Compound; System; Method; Shortest bond from adsorbate Ta to surface Ta [angstrom]; Shortest Ta–Al bond length between adsorbate and surface [angstrom]; Shortest C–Al bond length between adsorbate and surface [angstrom]; Shortest Cl–Al bond length between adsorbate and surface [angstrom]; Largest Ta-C bond length inside the adsorbate [angstrom]; d_Ta–Cl of the adsorbed species [angstrom]
Ta(CH3)2Cl adsorbed on Al-terminated Al3Ta(110) precovered with 2.9 C2H5 per nm²; 1.4 nm² cell; rev-vdW-DF2; 2.66; 2.78; 2.19; 2.45; 2.39; 2.50